crystal	space group	method	mean atomic volume [Å³ per atom]
CdZn3Se2Te2	P3m1	LDA	25.6
W2SSe3	P3m1	CHGNet 0.3.0+D3(BJ) (machine-learned potential)	19.4